DFT results

1. Pd6TiY2 in P6/mmm, #191, lattice parameters set to Y2TiCu6 values: mBEEF calculated band gap 0.00 eV
2. CaAg2PbSSe3 in P1, at 2 GPa: GGA-PBEsol calculated band gap 0.00 eV
3. BGeLiS4 in I-4, #82, I-4 site ordering, fraction of unlike pairs = 100%: GW (G0W0 from HSE06) calculated band gap 4.52 eV
4. HfPt3Se5Te3 in P3m1: HSE calculated band gap 0.00 eV
5. BaGeHgSr in F-43m, #216: HSE calculated band gap 0.17 eV
6. AuCu2GaS4 in Ama2: HSE calculated band gap 0.00 eV
7. C4H4N8 in P2_1/c, #14, external pressure of 2 GPa: PBEsol+D3(BJ) calculated band gap 2.11 eV
8. Cd4MgS4Te in R3m, #160: HSE calculated band gap 0.84 eV